Computed values

formula	symmetry	case	experiment	theory	remark	result
Li4NH	I41/a	(001) surface, 7.4 Å film	-	CHGNet 0.3.0 (machine-learned potential)	-	surface energy 0.53 J/m^2
C3 Ge2	R3m	-	-	rev-vdW-DF2	-	lattice parameter along the a axis 2.907 angstrom; c-axis lattice parameter 46.57 angstrom; density 5.298 g cm⁻³; mean distance to the closest neighbouring atom 1.807 angstrom; average layer-to-layer distance 15.52 angstrom
Ag1 Pt2 Zn1	P4/mmm	Ag-site Cd, 1 of 8 replaced	-	r²SCAN	-	density of states within about 0.4 eV of the Fermi energy 0.361 states/eV per atom
Ta2WMoC4	Amm2	neutral W-on-Ta antisite (site 1 of 2), 24-atom cell, from the pure elements	-	GGA-PBEsol	-	formation energy E_f 0.03 eV
ordered Ba₀.₅Sr₀.₅In₂As₂	P3̄m1	neutral As vacancy (site 2 of 2), cell size N_atoms = 30	-	GGA-PBE	-	mean outward relaxation of the nearest neighbours around the defect -0.314 angstrom; displacement d_max of the most displaced host atom 0.315 angstrom
Co3Pt	Pm-3m	(111) surface, 8.3 Å film	-	SevenNet-0 (machine-learned potential)	-	surface energy 1.48 J/m^2
(110) Al1 N1 surface	F4̄3m	9.3 Å thick layer	Al1 N1 (P63mc): ionisation energy = 9.5 eV (air-exposed epitaxial film, unchanged after sputter and anneal, synchrotron ARUPS)	HSE	-	ionization energy 6.56 eV
(110) Pd1 Pt1 Si1 surface	F4̄3m	10.1 Å thick layer	-	GGA-PBEsol	-	density of states within about 0.2 eV of the Fermi energy 0.398 states/eV per atom
(100) alpha-cristobalite GeO₂ surface	P4₁2₁2	9.9 Å thick layer	-	rSCAN	-	ionization energy 8.81 eV
Mg2GeSiN4	Pc	-	-	PET-MAD-S 1.6 (machine-learned potential)	-	bulk modulus K 167 GPa
(112̄0) WC-type NbN surface	P6̄m2	4.4 Å thick layer	-	GGA-PBE	doubtful: it includes the strain energy of another functional's geometry	surface energy 2.91 J/m^2
(010) Pb3 Se2 Te1 surface	P2₁/m	4.4 Å thick layer	-	GGA-PBEsol	-	E_vac − E_CBM 3.44 eV
(100) Si1 Sr1 surface	Cmcm	9.4 Å thick layer	-	PBE+D4	doubtful: it includes the strain energy of another functional's geometry	surface energy 1.03 J/m^2
Mg1 O2 Pb1	P4mm	two-dimensional (2D) nanosheet, 1-layer	-	rev-vdW-DF2	-	cleaving energy 0.20 J/m^2
SnSi3	P3m1	(11-20) surface, 10.0 Å film, hydrogen-capped	-	HSEsol	-	computed band gap 1.67 eV
As1 Ga1 In2 P2	P3m1	neutral In vacancy (next to 3 As and 1 P), cell size N_atoms = 24	-	r²SCAN	-	mean outward relaxation of the nearest neighbours around the defect -0.291 angstrom; displacement d_max of the most displaced host atom 0.353 angstrom
C	C2/m	neutral single vacancy (site 2 of 2), cell size N_atoms = 36	-	rev-vdW-DF2	doubtful: the moment doesn't fit the electron count, so bands are partly filled on this k-mesh	net magnetic moment of the simulation cell (spin only) 0.869 Bohr magnetons; maximum site-projected spin moment 0.138 Bohr magnetons
(112̄0) Co1 Cu1 surface	R3̄m	3.7 Å thick layer	-	GGA-PBE	-	surface energy 1.97 J/m^2
ordered Mg₀.₂₅Cd₀.₂₅Zn₀.₅O	P3m1	-	-	SevenNet-l3i5+D3(BJ) (machine-learned potential)	-	polycrystalline shear modulus in the Voigt-Reuss-Hill approximation 31.24 GPa; Young's modulus (Voigt–Reuss–Hill average) 86.25 GPa; single-crystal elastic constant C11 161.1 GPa; single-crystal elastic constant C12 98.00 GPa; single-crystal elastic constant C13 94.15 GPa; single-crystal elastic constant C33 192.2 GPa
(110) Cu1 Ga2 surface	Fm3̄m	10.2 Å thick layer	-	GGA-PBEsol	-	mean distance to the closest neighbouring atom 2.488 angstrom; geometric slab thickness excluding atomic radii 8.165 angstrom; shortest nearest-neighbor distance 2.471 angstrom
As1 Ca3 Cl3	Pm3̄m	neutral Cl antisite on the As site, cell size N_atoms = 28	-	r²SCAN	-	mean outward relaxation of the nearest neighbours around the defect 0.092 angstrom; displacement d_max of the most displaced host atom 0.092 angstrom
In1 Mg4 Sb1	R3̄m	Sb-site Ga, 1 of 4 replaced	-	DFT-LDA	-	substitutional energy 0.38 eV
(101̄0) Mo1 N2 V1 surface	P6₃/mmc	4.8 Å thick layer	-	GGA-PBE	-	mean distance to the closest neighbouring atom 2.017 angstrom; geometric slab thickness excluding atomic radii 3.788 angstrom; shortest nearest-neighbor distance 1.986 angstrom
(001) Si6 Ti2 W1 surface	C222	19.4 Å thick layer	-	r²SCAN	doubtful: it includes the strain energy of another functional's geometry	surface energy 2.09 J/m^2
LaB5C	P4mm	(110) surface, 11.8 Å film	-	DFT-LDA	-	work function φ 4.93 eV
spinel CdAl₂S₄	-	neutral Cd vacancy, cell size N_atoms = 28	-	DFT-LDA	doubtful: the moment doesn't fit the electron count, so bands are partly filled on this k-mesh	net magnetic moment of the simulation cell (spin only) 1.221 Bohr magnetons; maximum site-projected spin moment 0.135 Bohr magnetons
C3 Nb1 Si2	P3m1	neutral Si vacancy (site 2 of 2), supercell size: 24 atoms, reference: pure elements	-	BLYP	-	formation energy E_f 3.96 eV
Ti	Fm-3m	neutral Ti interstitial, 27-atom cell	-	r²SCAN	-	displacement d_max of the most displaced host atom 0.310 angstrom
(0001) beta-Si₃N₄ surface	P6₃/m	7.3 Å thick layer	Si3N4 (amorphous): electron affinity = 2.1 eV	optB88-vdW	-	E_vac − E_CBM 4.05 eV
ordered InTe₀.₅Se₀.₂₅S₀.₂₅	P3m1	Se-site Br, 1 of 4 replaced	-	DFT-LDA	doubtful	net magnetic moment of the simulation cell (spin only) 0.000 Bohr magnetons; maximum site-projected spin moment 0.000 Bohr magnetons
Ge2 Pd2 Sr1	I4/mmm	Sr-site Y, 1 of 5 replaced	-	GGA-PBEsol	doubtful: it includes the strain energy of another functional's geometry	substitutional energy -0.21 eV
(010) K2 Pb1 Si1 Te4 surface	C2/m	4.2 Å thick layer	-	GGA-PBE	-	E_vac − E_CBM 3.08 eV